- the reaction Al(CH3)3* → Al(CH3)2* + CH3* on Al/Co-terminated CoAl(110) precovered with 3.3 PF3 per nm², 0.91 nm² cell: r2SCAN+rVV10//rev-vdW-DF2 (remark: the same calculation in rev-vdW-DF2 missed its lab check on clean surfaces' barriers; the energy of spin polarization is rev-vdW-DF2's; no saddle, as the path falls straight to the products; the slab's lower magnetic state isn't used; DFT didn't follow the whole path) maximum energy along the proposed reaction path, relative to the gas-phase reactant -1.00 eV
- the reaction BH3* → BH2* + H* on Ir(111) precovered with 3.1 acac per nm², 1.61 nm² cell, acac: acetylacetonate: rev-vdW-DF2 (remark: this method missed its lab check on clean surfaces' barriers; the layer has a lower arrangement that the search missed; the search may have missed a lower arrangement of the layer; any barrier to entering the layer is left out; no saddle was found on the path; further bonds break past the saddle; the top lies below the separated reactants or products) maximum energy along the proposed reaction path, relative to the gas-phase reactant -2.34 eV
- SiH(CH3)3* → Si(CH3)3* + H* on acac-precovered Ru(0001) (2.5 acac/nm²), 1.59 nm² cell, acac: acetylacetonate: rev-vdW-DF2 (remark: this method missed its lab check on clean surfaces' barriers; the barrier may be far too high, as the top wasn't joined to the reactant; any barrier to entering the layer is left out; no saddle, as the path falls straight to the products) maximum energy along the proposed reaction path, relative to the gas-phase reactant -0.03 eV
- formation of Rh(CO)2* and Cl* from RhCl(CO)2* on the Al/Rh-terminated RhAl(110) slab with CH3 preadsorbed at a surface density of 5.9 nm⁻², periodic surface cell of 1.01 square nanometres: rev-vdW-DF2 (remark: this method missed its lab check on clean surfaces' barriers; any barrier to entering the layer is left out; no saddle, as the path falls straight to the products; the top lies below the separated reactants or products) maximum energy along the proposed reaction path, relative to the gas-phase reactant -2.71 eV